According to r²SCAN, Y3RuO7 [C2221] has a magnetic moment of 0.0 Bohr magnetons per atom.
According to r²SCAN+rVV10, MgEuBaSb₂ [Cmc2₁] has a magnetic moment of 1.4 Bohr magnetons per atom.
At the r²SCAN+U level, Na2Co5Mo4O16Cl4 [P-1] shows a magnetic moment of 0.3 Bohr magnetons per atom.
According to r²SCAN+U, Cs2SrU2O7 [I4/mmm] has a magnetic moment of 0.0 Bohr magnetons per atom.
According to r²SCAN, Au₃Li₄F₁₂ [Im3̄] has a magnetic moment of 0.1 Bohr magnetons per atom.
At the r²SCAN level, Sr5Ni2Sb [I4/mcm] shows a magnetic moment of 0.0 Bohr magnetons per atom.
According to r²SCAN, Co₂Fe₂Ge [R3̄m] has a magnetic moment of 1.7 Bohr magnetons per atom.
At the r²SCAN level, FeB-type manganese monoboride shows a magnetic moment of 1.0 Bohr magnetons per atom. In the lab, it shows a saturation moment per atom of 0.96 μB (extrapolated to 0 K).
According to r²SCAN, Mg2Ni3Ir [R-3m] has a magnetic moment of 0.1 Bohr magnetons per atom.
According to r²SCAN, Zn₅CoZr₆ [Immm] has a magnetic moment of 0.0 Bohr magnetons per atom.
According to r²SCAN, Al₅ZnBa₅ [P6̄m2] has a magnetic moment of 0.0 Bohr magnetons per atom.
According to r²SCAN, Ag₂KF₄ [C2/c] has a magnetic moment of 0.0 Bohr magnetons per atom.
At the r²SCAN level, Ag₂Ni₁₅La₂ [R3̄m] shows a magnetic moment of 0.4 Bohr magnetons per atom.
According to r²SCAN+rVV10, SnNp₂Cl₈ [C2/m] has a magnetic moment of 0.7 Bohr magnetons per atom.
According to r²SCAN, Ga₂Co₃Hf [Cmmm] has a magnetic moment of 0.0 Bohr magnetons per atom.
At the r²SCAN level, Os₂PuSi₂ [I4/mmm] shows a magnetic moment of 1.1 Bohr magnetons per atom.
At the r²SCAN level, Ga₃V₄Nb₂N₃ [C2/c] shows a magnetic moment of 0.0 Bohr magnetons per atom.
According to r²SCAN+U+rVV10, Bi2CuF12 [P-1] has a magnetic moment of 0.0 Bohr magnetons per atom.
According to r²SCAN+U+rVV10, RbMnSbI6 [P312] has a magnetic moment of 0.0 Bohr magnetons per atom.
At the r²SCAN level, Y2RhIr [P4/mmm] shows a magnetic moment of 0.0 Bohr magnetons per atom.
At the r²SCAN+U level, AgCoPO4 [I-4] shows a magnetic moment of 0.0 Bohr magnetons per atom.
According to r²SCAN+U, MoSnBiO₆ [P4₂nm] has a magnetic moment of 0.1 Bohr magnetons per atom.
At the r²SCAN+U level, Mn2O3F [Amm2] shows a magnetic moment of 0.0 Bohr magnetons per atom.
According to r²SCAN, FeYbON [Pca2₁] has a magnetic moment of 0.0 Bohr magnetons per atom.